Formula  Symmetry  Case  Theory  Remark  Result
Ag2Ni3  R-3m  -  EAM (force field)  -  K_0 118 GPa
rock-salt scandium monophosphide  -  -  DFT-PBE  -  K_0 98 GPa
ordered Al0.5In0.5  P4/mmm, No. 123  +3% uniaxial strain along [001]  PET-OMat-S (machine-learned potential)  doubtful: it relaxed to a cell whose proportions differ from the given one's by over 8%; without LO-TO splitting  highest Γ-point phonon frequency 166 cm-1
Ru2NiAl  Fm-3m, No. 225  at 2 GPa  SevenNet-l3i5 (machine-learned potential)  -  atomic volume 12.9 Å³/atom
InGa2BN4  P3m1, No. 156  -  PET-OMat-S (machine-learned potential)  -  enthalpy of formation -0.16 eV atom⁻¹
MgAl2ZrO6  Imm2  -  DFT-PBEsol  -  lattice parameter a 5.133 Å; cell parameter along the b axis 7.446 Å; cell length c 4.974 Å; ρ 4.638 g/cm³; mean nearest-neighbour distance 1.909 Å
NbMoSe4  P-6m2, No. 187  +1.5% biaxial strain in the (0001) plane, other dimensions held  GFN1-xTB (tight binding)  doubtful: it relaxed to a cell whose proportions differ from the given one's by over 8%  electronic density of states near the Fermi level (within about 0.2 eV) 0.829 states/eV per atom; strain-induced change in total energy 3.909 meV per atom; average in-plane stress (σ_xx + σ_yy)/2 (tensile > 0) 2.085 GPa
ordered Bi2S1.5Te1.5  -  freestanding sheet, +3% uniaxial strain in its plane, at right angles to a shortest lattice vector, other dimensions held  DFT (LDA)  doubtful  ionization potential (IP) 5.59 eV
TlKAs2F12  P-1, No. 2  -  AM05  doubtful: it includes the strain energy of another functional's geometry  enthalpy of formation -2.29 eV atom⁻¹
PbTaO3  Pm-3m, No. 221  -  optB88-vdW  -  atomic volume 13.6 Å³/atom
HfVSe4  P2/m, No. 10  -0.75% biaxial strain in the (100) plane  PBE+D3(BJ)  doubtful: the average over energy may be far from the value at the Fermi level itself, and can even change the other way  electronic density of states near the Fermi level (within about 0.2 eV) 0.449 states/eV per atom; degree of spin polarisation around E_F 66.95 %
Sn2CTe6  C222, No. 21  -  DFT-PBEsol  -  ρ 4.468 g/cm³; mean nearest-neighbour distance 2.471 Å; lattice parameter a 6.879 Å; cell parameter along the b axis 14.14 Å; cell length c 7.756 Å; mean radius of the first coordination shell around the tellurium site 2.504 Å